B3LYP predicts that a neutral Hf monovacancy (V_Hf) (site 4 of 5) in monoclinic Hf₅ZrN₄O₆ (space group Cm) (simulation box of 32 atoms) has a theoretical largest Eg near the Fermi energy of 2.290 eV, a theoretical energy of the lowest unoccupied state relative to the highest occupied state of 1.328 eV, a net μ_spin per cell of 4 μ_B and a maximum site-projected spin moment of 1.291 μ_B.

HSE06 hybrid DFT predicts that a neutral Se monovacancy (V_Se) (site 1 of 2) in monoclinic Ga₂SSe₂ (space group Cc) (simulation box of 30 atoms) has a theoretical largest Eg near the Fermi energy of 2.342 eV and a theoretical energy of the lowest unoccupied state relative to the highest occupied state of 2.342 eV.

mBEEF gives Ta replacing W (Ta_W) in tetragonal Ba₂MnWO₆ (barium manganese tungsten oxide) (space group I4/mmm) (substituted fraction x = 1/4) (remark: not the ground state; doubtful) a theoretical largest Eg near the Fermi energy of 0.476 eV.

r²SCAN+D3(BJ)-ATM gives orthorhombic K₂CuSb (potassium copper antimonide) (space group Cmcm) a theoretical largest Eg near the Fermi energy of 1.310 eV and a theoretical energy of the lowest unoccupied state relative to the highest occupied state of 1.310 eV.